DFT results

Task: estimate the rVV10 result for a Sn dopant on a Zr site in zirconium pentatelluride (space group Cmcm) (sublattice concentration 1/6) (remark: doubtful).
Answer: substitution energy 3.46 eV

Q: What does DFT (PBEsol) give for a Hf dopant on a Zr site in ZrPd2Cu (space group Pmmn) (sublattice concentration 1/8)?
A: The DOS within ~0.4 eV of EF is 0.425 states/eV per atom.

Task: estimate the optB88-vdW result for the (11-20) surface of Hf2CN4 (space group P-3m1) (7.0 Å film).
Answer: electron affinity χ 3.20 eV

Task: estimate the HSE06 hybrid DFT result for TbRu2P2 (space group I4/mmm).
Answer: calculated energy gap 0.00 eV

Task: estimate the AM05 result for a neutral La-on-Ba antisite in Ba2LaTaO6 (space group R-3) (30-atom cell, from the pure elements).
Answer: formation energy 0.88 eV

Task: estimate the DFT (PBEsol) result for YLuGe2O7 (space group C2).
Answer: E_form -2.69 eV per atom

Task: estimate the Stillinger-Weber (force field) result for CdHgZn2Se4 (space group Pm).
Answer: B0 60 GPa

Task: estimate the DFT (PBEsol) result for Co3TlInO8 (space group Cm).
Answer: E_mix (ref. Co3In2O8 and Co3Tl2O8, both C2/m) 5.608 meV per atom, VRH Poisson's ratio 0.339, longitudinal sound velocity vl (polycrystalline) 5.890 km/s, vt (polycrystal) 2.907 km/s and Debye temperature from elastic constants 441.3 K

Q: What does DFT (PBEsol) give for Sn3Ge3STe5 (space group P1)?
A: The unit-cell parameter a is 4.246 Å, the unit-cell edge length b is 7.483 Å and the unit cell dimension c is 11.27 Å.

Q: What does vdW-DF2 give for a neutral missing Cu atom in a sheet of Cu2CrS4 (28-atom supercell)?
A: The ionization potential is 5.79 eV.

Task: estimate the BEEF-vdW result for Os substituting for Fe in BaFeAl3 (space group Pm-3m) (1 in 7) (remark: doubtful: it includes the strain energy of another functional's geometry).
Answer: substitution energy -0.69 eV

Q: What does r2SCAN meta-GGA give for a neutral Ti-on-Pt antisite (13-fold site) in TiPt2CuAl2 (space group P2/m) (36-atom cell, from the pure elements)?
A: The formation energy is 0.72 eV.

Task: estimate the DFT (PBEsol) result for HfZr3CN3 (space group P4mm).
Answer: E_form -1.70 eV per atom

Q: What does HSE06 hybrid DFT give for a (100)-oriented Hf2IrSi2 surface (space group P4/mbm) (6.2 Å slab)?
A: The DOS within ~0.2 eV of EF is 0.527 states/eV per atom.

Q: What does rVV10 give for a (100)-oriented HfMn4As2 surface (space group P4_2/mnm) (10.4 Å slab) (remark: doubtful)?
A: The electron work function is 4.43 eV.

Task: estimate the r2SCAN+rVV10 result for a free-standing 2D crystal of germanium diiodide (space group R-3m) (3-layer slab).
Answer: electron affinity χ 3.67 eV

Q: What does DFT (PBEsol) give for a neutral C self-interstitial in Hf3Ti2W3C4 (space group P3m1) (48-atom supercell, elemental reference states)?
A: The formation energy is -2.41 eV.

Task: estimate the rev-vdW-DF2 result for a free-standing 2D crystal of PdNb2S6 (space group C2/m) (2-layer slab).
Answer: cleaving energy 0.39 J m⁻²

Task: estimate the SOGGA result for Rh4Co4Hg4Al3Ga (space group P-43m) (remark: doubtful: it includes the strain energy of another functional's geometry).
Answer: E_form -0.12 eV per atom

Task: estimate the MACE-MPA-0 (machine-learned potential) result for the (001) surface of TiTa (space group P4/nmm) (19.3 Å film).
Answer: specific surface energy 1.53 J m⁻²

Task: estimate the DFT (PBEsol) result for Ir4Cd3Si (space group Fmmm).
Answer: mean atomic volume 15.3 Å^3/atom

Q: What does optB88-vdW give for an I dopant on a Se site (site 2 of 5) in Hf5S3Se5Te2 (space group P3m1) (sublattice concentration 1/15)?
A: The DOS within ~0.4 eV of EF is 0.238 states/eV per atom.

Q: What does PET-MAD-S 1.6 (machine-learned potential) give for Sb6TeSe3 (space group Pm)?
A: The Debye temperature from elastic constants is 179.0 K.

Task: estimate the DFT (PBEsol) result for Li5CuO4 (space group P-1).
Answer: B0 79 GPa